Simulation summary

HSE06 ΔSCF on r2SCAN geometries gives an Al_Ga-V_Ga pair in InGaZnO4 [P2/m, monoclinic] (Ga and Zn ordered in rows, charge -3, atom: O with 1 Al at 1.73 Å and 2 Zn at 1.88 to 2.01 Å, 1.7 Å from the defect) (remark: such values missed their lab check) an O 1s XPS chemical shift vs. the equivalent site in the defect-free crystal of -2.30 eV and an O 1s XPS chemical shift vs. the mean of all oxygen sites in the defect-free crystal of -2.03 eV.